MgGe₃O₇ (C2, monoclinic)
functional: r2SCAN meta-GGA
ΔEf: -2.0 eV atom⁻¹

ScGaAs₂O₈ (P4̄, tetragonal)
functional: revPBE
ΔEf: -1.7 eV atom⁻¹

InGa4AlP6 (R3)
functional: RPBE
remark: doubtful: it includes the strain energy of another functional's geometry
ΔEf: -0.4 eV atom⁻¹

Mg₂TiSiO₆ (R3, rhombohedral)
functional: DFT-LDA
remark: doubtful: it includes the strain energy of another functional's geometry
ΔEf: -3.2 eV atom⁻¹

Li₂Zn₂GaSb (R3m, rhombohedral)
functional: DFT-LDA
ΔEf: -0.2 eV atom⁻¹

L10 FePd
functional: DFT (PBE)
ΔEf: -0.1 eV atom⁻¹

VTaSe₄ (P6̄m2, hexagonal)
functional: PBE+rVV10L
remark: doubtful: it includes the strain energy of another functional's geometry
ΔEf: -0.7 eV atom⁻¹

wurtzite GaAs (P6₃mc, hexagonal)
functional: WC
ΔEf: -0.3 eV atom⁻¹
experiment: GaAs (F-43m): formation enthalpy -71 kJ/mol (298 K)